## polar Pca2₁ phase of Hf$_{0.5}$Zr$_{0.5}$O$_{2}$ with 6.25 cat.% Ba and 12.5 cat.% Nb, zero pressure, single Hf$_{13}$Zr$_{13}$Nb$_{4}$Ba$_{2}$O$_{64}$ SQS realization, uniform (no nucleation or domain walls) switching through the tetragonal phase
r2SCAN+rVV10 results
remark: not checked against measurements
polarisation switching barrier: 39.2 meV per formula unit
ΔE between final and initial polarization states, E$_{final}$ − E$_{initial}$, with dopants kept on their original sites: -21.9 meV per formula unit
P$_{s}$ along c (ΔP/2): 53.3 μC cm⁻²

## Pca2₁ Hf$_{0.75}$Zr$_{0.25}$O$_{2}$ with 12.5% Gd on cation sites, compensated by vacancies on 3.12% of O sites, zero pressure, single Hf$_{21}$Zr$_{7}$Gd$_{4}$O$_{62}$ SQS realization, uniform (no nucleation or domain walls) switching through the tetragonal phase
PBEsol results
remark: not checked against measurements
polarisation switching barrier: 36.7 meV per formula unit
ΔE between final and initial polarization states, E$_{final}$ − E$_{initial}$, with dopants kept on their original sites: 34.1 meV per formula unit
P$_{s}$ along c (ΔP/2): 37.1 μC cm⁻²

## polar orthorhombic (Pca21) HfO2 with Sc on 12.5% of the cation sites and compensating vacancies on 3.12% of the O sites, (111) film at +2% biaxial strain, one quasi-random Hf28Sc4O62 cell, lowest unconstrained path found for polarization reversal in 32 formula units
PBEsol results
remark: not checked against measurements; the path passes a structure below both polar states
polarisation switching barrier: 6.2 meV per formula unit

## polar orthorhombic (Pca21) HfO2 with Sc on 6.25% of the cation sites and compensating vacancies on 1.56% of the O sites, (111) film at -1% biaxial strain, one quasi-random Hf30Sc2O63 cell, uniform polarization reversal with oxygen crossing the cation planes, through Pbcm
HSE06 on r2SCAN+rVV10 geometries results
remark: not checked against measurements
polarisation switching barrier: 187.1 meV per formula unit

## Hf$_{0.5}$Zr$_{0.5}$O$_{2}$, polar orthorhombic Pca21 structure, O sublattice 3.12% vacant with no charge compensation, film orientation (001), -2% biaxial strain, single quasi-random Hf$_{16}$Zr$_{16}$O$_{62}$ supercell, lowest unconstrained path located for switching 32 formula units
LDA results
remark: not checked against measurements; a path that begins at a vacancy wasn't tried
polarisation switching barrier: 32.1 meV per formula unit

## (Be, Sn)-codoped w-GaN with Be on 4.17% and Sn on 4.17% of cation sites, stress-free, single Ga$_{44}$Be$_{2}$Sn$_{2}$N$_{48}$ special quasirandom structure, collective polarization reversal through the hexagonal-BN-like intermediate
r2SCAN+rVV10 results
remark: not checked against measurements
polarisation switching barrier: 465.3 meV per formula unit
ΔE between final and initial polarization states, E$_{final}$ − E$_{initial}$, with dopants kept on their original sites: 0.0 meV per formula unit
P$_{s}$ along c (ΔP/2): 134.1 μC cm⁻²

## Pca2₁ Hf$_{0.5}$Zr$_{0.5}$O$_{2}$ with 3.12% La on cation sites and 1.56% H on anion sites, unstressed, one Zr$_{16}$Hf$_{15}$LaO$_{63}$H SQS, uniform polarization inversion, SA-type oxygen displacement across the cation planes, Pbcm structure on the path
HSE06 on r2SCAN+rVV10 geometries results
remark: not checked against measurements
polarisation switching barrier: 175.9 meV per formula unit

## (Sr, Ge)-codoped w-AlN with Sr on 8.33% and Ge on 8.33% of cation sites, stress-free, single Al$_{40}$Sr$_{4}$Ge$_{4}$N$_{48}$ special quasirandom structure, collective polarization reversal through the hexagonal-BN-like intermediate
PBEsol results
remark: not checked against measurements
polarisation switching barrier: 273.3 meV per formula unit
ΔE between final and initial polarization states, E$_{final}$ − E$_{initial}$, with dopants kept on their original sites: 5.1 meV per formula unit
P$_{s}$ along c (ΔP/2): 129.5 μC cm⁻²